{"compound": "tetragonal ScHfIr2", "space_group": "I4/mmm, No. 139", "method": "r²SCAN", "density of states within about 0.2 eV of the Fermi level [states/eV per atom]": 0.415, "mean Fermi velocity [10⁵ m/s]": 5.750}
{"compound": "YWB4", "space_group": "Pbam", "system": "(010) surface, 17.4 Å film", "method": "r²SCAN+D3(BJ)", "surface energy [J/m²]": 3.08}
{"compound": "trigonal La9Co2NiBi3", "space_group": "P-3m1, No. 164", "method": "MACE-MPA-0 (machine-learned potential)", "formation energy [eV per atom]": -0.51}
{"compound": "trigonal HfZrCN", "space_group": "P3m1, No. 156", "method": "PET-OMat-S (machine-learned potential)", "formation energy [eV per atom]": -1.43}
{"compound": "HfTi2SiO8", "space_group": "Cmm2", "system": "(010) surface, 9.7 Å film", "method": "HSE06", "computed smallest direct gap [eV]": 2.759}
{"compound": "tetragonal La2YPt2", "space_group": "P4/mbm, No. 127", "system": "neutral point defect La(i), 30-atom cell", "method": "r²SCAN", "density of states within about 0.4 eV of the Fermi level [states/eV per atom]": 0.854}
{"compound": "hexagonal MgAu2Ga", "space_group": "P63/mmc, No. 194", "system": "point defect In(Ga), 1 in 8", "method": "vdW-DF2", "remark": "doubtful: it includes the strain energy of another functional's geometry", "substitution energy [eV]": 0.20}
{"compound": "cubic Be3ZnTe4", "space_group": "P-43m, No. 215", "method": "r²SCAN", "lattice constant a [Å]": 5.776}
{"compound": "orthorhombic URuSi", "space_group": "Pnma, No. 62", "system": "point defect Lu(U), 1 in 8", "method": "HSE06", "remark": "doubtful: the cells may be in different spin or electronic states, so their differences needn't come from the stated change", "density of states within about 0.4 eV of the Fermi level [states/eV per atom]": 0.372}
{"compound": "triclinic Rb5Co2O4", "space_group": "P-1, No. 2", "method": "r²SCAN", "largest spin moment on one atom [μB]": 2.345}
{"compound": "chalcopyrite silver indium sulfide", "space_group": "I-42d, No. 122", "system": "point defect Zr(Ag), 1 in 10", "method": "PBEsol", "substitution energy [eV]": -0.02}
{"compound": "rhombohedral InCrO3", "space_group": "R-3, No. 148", "method": "HSE06", "net magnetic moment [μB per atom]": 0.60}